| Compound | Symmetry | Case | Theory | Remark | Electron effective mass [electron masses] |
|---|---|---|---|---|---|
| thallium(I) hexafluoroarsenate (TlAsF6) | R-3, No. 148 | keeping the KAsF6 lattice | DFT-LDA | - | 1.25 |
| Mg3Zn2O5 (magnesium zinc oxide) | C2/m, No. 12 | biaxial ε∥ = -0.8%, (001) plane | PBE+D4 | - | 0.28 |
| fergusonite YNbO4 | C2/c | +2.25% uniaxial strain along [001] | GGA-PBEsol | doubtful | 1.39 |
| Ga4Al3As6P | I-4m2 | - | r²SCAN | - | 0.15 |
| SnSi5 | Imm2 | at 1 GPa | revTPSS | doubtful: the gap is so narrow that the bands may be inverted | 0.26 |
| Cd3ZnSe4 | P21 | +0.5% uniaxial strain along [001] | GGA-PBE | - | 0.08 |
| InAlN2 (indium aluminum nitride) | R3m, No. 160 | uniaxial [0001] strain of +1.6%, laterally clamped | PBE+D3 | - | 0.10 |
| Pb2HfTiO6 | Pmm2 | - | GGA-PBE | doubtful | 1.17 |
| W2SSe3 | - | 2D slab | GGA-PBE | - | 0.36 |
| otavite (cadmium(II) carbonate) | R-3c, No. 167 | biaxial ε∥ = +1.5%, (0001) plane | RPBE | - | 0.56 |
| magnesium germanium nitride (MgGeN2) | P3m1, No. 156 | - | GGA-PBEsol | doubtful: the gap is so narrow that the bands may be inverted | 0.12 |
| calcium carbodiimide (CaCN2) | R-3m, No. 166 | +2.4% [11-20] uniaxial strain | GGA-PBE | - | 0.62 |